Calculated properties

As2 In3 Sb1 (#119) by PBEsol -> average volume per atom 30.3 Å³ per atom
Ta2NbWO8 (C2/m), +2.4% biaxial strain in the (001) plane, other dimensions held by AM05 -> N(E) within ~0.4 eV of E$_F$ 0.499 states/eV per atom
As2 In3 P1 (#119) by PBEsol (remark: without LO-TO splitting) -> maximum zone-center phonon frequency (no LO-TO splitting) 297 cm^-1
NaCuCl2 (R-3m), on the lattice of NaCuBr2 by LDA (remark: doubtful) -> hole eff. mass (directional harmonic avg.) 2.204 m0